Computed values

Crystal  Space group  Functional  Result  experiment
orthorhombic CaSiAsP  I2₁2₁2₁  r2SCAN  magnetic moment 0.00 μB/atom  -
hexagonal TiP (titanium(III) phosphide)  P6₃/mmc  r2SCAN  density 4.23 g/cm³; cohesive energy 5.35 eV/atom; states at Fermi level 0.391 per eV per atom  density 4.27 g/cm³ (X-ray)
tetragonal Ra₃Ru₂O₇  I4/mmm  r2SCAN  density 9.03 g/cm³; energy above competing phases 42 meV/atom; cohesive energy 5.14 eV/atom; states at Fermi level 0.18 per eV per atom  -
tetragonal Cu₅Au₄(100)  I4/mmm  r2SCAN  work function 4.72 eV  -
InGeTe3  R-3  r2SCAN  shear modulus 11 GPa; Young's modulus 28 GPa  -
rhombohedral Ca₂PdZn  R3m  r2SCAN+rVV10  magnetic moment 0.00 μB/atom  -
tetragonal Cu₄ZrTe₄  I-42m  HSE06  calculated band gap 1.99 eV  -
monoclinic Sc₅O₂  C2/c  LDA  bulk modulus 111 GPa  -